Simulation summary

Q: What does r2SCAN give for DyCu2Pb2 (I4/mmm)?
A: The net magnetization is 0.9 μB/atom.

Q: What does PBEsol give for ScMnFe2C (P4/mmm) (remark: doubtful)?
A: The net magnetization is 0.7 μB/atom.